Formula & Symmetry & Case & Theory & Remark & Result \\
\hline
tetragonal Cd$_{2}$AgV & P4/mmm & on the lattice of VCuCd2 & PBEsol & - & spectral reflectance at 589 nm 60.11 %; RI at 589 nm 3.675; extinction coefficient at 589 nm 3.872; RI at 193 nm 0.919; extinction coefficient at 193 nm 2.065 \\
monoclinic AuLaSe$_{2}$ & Pc & on the lattice of LaAuS2 & HSE06 & doubtful: a control may not isolate what it is meant to, or may not be quite as described & calculated E$_{g}$^dir 2.356 eV \\